DFT results

dried a-SiO2 substrate with strained Si exposed at the surface and free OH at 1.4 groups/nm², bis(cyclopentadienyl)ruthenium adsorbed, 1.45 nm² periodic slab model by r²SCAN+rVV10 (remark: one patch of a glass that a learned potential made; the slab has a lower form) => change in the cell's dipole moment on adsorption (positive if its positive end points outward) 0.45 e Å, zero-point correction to the adsorption energy 0.04 eV, harmonic entropy of adsorption (250 °C, 1 bar) -160 J/(mol K)
TiN(111), with a full layer of O in the places of the next N, and H on one O in three, carrying the product of O-H* + Mo(NMe2)4 → O-Mo(NMe2)3* + HNMe2, H2 adsorbed, 0.93 nm² cell by r²SCAN+rVV10 (remark: the precursor's own reaction is doubtful) => change in the cell's dipole moment on adsorption (positive if its positive end points outward) -0.02 e Å, change in work function on adsorption 0.03 eV, zero-point correction to the adsorption energy 0.07 eV, harmonic entropy of adsorption (250 °C, 1 bar) -80 J/(mol K)